First-principles data

Task: estimate the r2SCAN-D4//ωB97X-D3(BJ) result for the gas-phase dissociation GaMe(OSiH3) → Ga(OSiH3) + CH3 (remark: not checked against measurements).
Answer: bond dissociation energy (BDE) at 0 K 0.80 eV

Task: estimate the ωB97M-V//ωB97X-D3(BJ) result for the dissociation of gaseous AlH(NH2) into AlH and NH2 (remark: not checked against measurements).
Answer: bond dissociation energy (BDE) at 0 K 2.92 eV

Q: What does ωB97M-V//ωB97X-D3(BJ) give for cleavage of the CBr3–Cl bond in gas-phase CClBr3 (remark: not checked against measurements)?
A: The bond dissociation energy (BDE) at 0 K is 2.95 eV.

Task: estimate the r2SCAN-D4//ωB97X-D3(BJ) result for the gas-phase dissociation ZrF(NMe2) → Zr(NMe2) + F (remark: not checked against measurements; a ground state's spin is unsure).
Answer: bond dissociation energy (BDE) at 0 K 6.93 eV

Q: What does ωB97M-V//ωB97X-D3(BJ) give for the gas-phase dissociation RuCl(OH) → RuCl + OH (remark: not checked against measurements)?
A: The bond dissociation energy (BDE) at 0 K is 3.63 eV.

Task: estimate the PBE0-D3(BJ)//ωB97X-D3(BJ) result for gas-phase YBr homolysis to Y and Br (remark: not checked against measurements; includes a large, rough spin-orbit shift; an atom's spin-orbit lowering may be too small).
Answer: bond dissociation energy (BDE) at 0 K 4.45 eV

Task: estimate the r2SCAN-D4//ωB97X-D3(BJ) result for cleavage of the W(O)H2–O bond in gas-phase WO2H2 (remark: not checked against measurements).
Answer: bond dissociation energy (BDE) at 0 K 7.69 eV

Task: estimate the r2SCAN-D4//ωB97X-D3(BJ) result for the gas-phase dissociation SeMe(NCO) → Se(NCO) + CH3 (remark: not checked against measurements).
Answer: bond dissociation energy (BDE) at 0 K 2.40 eV

Q: What does ωB97M-V//ωB97X-D3(BJ) give for the gas-phase dissociation PH(tBu) → PH + tBu (remark: not checked against measurements)?
A: The bond dissociation energy (BDE) at 0 K is 2.61 eV.

Q: What does B2GP-PLYP-D3(BJ)//ωB97X-D3(BJ) give for the gas-phase dissociation WO2(OMe)2 → WO(OMe)2 + O (remark: not checked against measurements)?
A: The bond dissociation energy (BDE) at 0 K is 7.07 eV.

Task: estimate the B2GP-PLYP-D3(BJ)//ωB97X-D3(BJ) result for the dissociation of gaseous GeF3(NH2) into GeF3 and NH2 (remark: not checked against measurements).
Answer: bond dissociation energy (BDE) at 0 K 3.87 eV

Q: What does PBE0-D3(BJ)//ωB97X-D3(BJ) give for the gas-phase dissociation SnH3(NHtBu) → SnH3 + NHtBu (remark: not checked against measurements)?
A: The bond dissociation energy (BDE) at 0 K is 2.75 eV.

Q: What does r2SCAN-D4//ωB97X-D3(BJ) give for the gas-phase dissociation Mo(NtBu)Br2 → Mo(NtBu)Br + Br (remark: not checked against measurements)?
A: The bond dissociation energy (BDE) at 0 K is 3.70 eV.

Q: What does ωB97M-V//ωB97X-D3(BJ) give for the gas-phase dissociation SbHBr2 → SbBr2 + H (remark: not checked against measurements)?
A: The bond dissociation energy (BDE) at 0 K is 2.55 eV.

Task: estimate the PBE0-D3(BJ)//ωB97X-D3(BJ) result for the gas-phase dissociation SMe → CH3 + S (parent molecule: methanethiyl radical) (remark: not checked against measurements).
Answer: bond dissociation energy (BDE) at 0 K 3.17 eV

Q: What does ωB97M-V//ωB97X-D3(BJ) give for the gas-phase dissociation ZrMe → Zr + CH3 (remark: not checked against measurements; a ground state's spin is unsure; an atom's spin-orbit lowering may be too small)?
A: The bond dissociation energy (BDE) at 0 K is 2.60 eV.

Task: estimate the r2SCAN-D4//ωB97X-D3(BJ) result for the gas-phase dissociation WCl2Br → WClBr + Cl (remark: not checked against measurements; a ground state's spin is unsure).
Answer: bond dissociation energy (BDE) at 0 K 4.51 eV

Task: estimate the B2GP-PLYP-D3(BJ)//ωB97X-D3(BJ) result for the gas-phase dissociation AsH(NMe2) → As(NMe2) + H (remark: not checked against measurements; a ground state's spin is unsure).
Answer: bond dissociation energy (BDE) at 0 K 2.84 eV

Q: What does CCSD(T)//ωB97X-D3(BJ) give for the gas-phase dissociation TeHEt → TeH + C2H5 (remark: not checked against measurements)?
A: The bond dissociation energy (BDE) at 0 K is 2.12 eV.

Task: estimate the ωB97M-V//ωB97X-D3(BJ) result for the gas-phase dissociation CuCp(C2Me2) → Cu(C2Me2) + Cp (C2Me2: 2-butyne) (remark: not checked against measurements).
Answer: bond dissociation energy (BDE) at 0 K 3.54 eV

Q: What does PBE0-D3(BJ)//ωB97X-D3(BJ) give for cleavage of the GeH–Cl bond in gas-phase GeHCl (remark: not checked against measurements)?
A: The bond dissociation energy (BDE) at 0 K is 4.04 eV.

Task: estimate the r2SCAN-D4//ωB97X-D3(BJ) result for the gas-phase dissociation TiCl3(OEt) → TiCl2(OEt) + Cl (remark: not checked against measurements).
Answer: bond dissociation energy (BDE) at 0 K 4.30 eV

Q: What does PBE0-D3(BJ)//ωB97X-D3(BJ) give for cleavage of the GaH(OH2)–H bond in gas-phase GaH2(OH2) (remark: not checked against measurements)?
A: The bond dissociation energy (BDE) at 0 K is 1.78 eV.

Q: What does B2GP-PLYP-D3(BJ)//ωB97X-D3(BJ) give for the gas-phase dissociation HfOI → HfI + O (remark: not checked against measurements; spin-contaminated)?
A: The bond dissociation energy (BDE) at 0 K is 7.83 eV.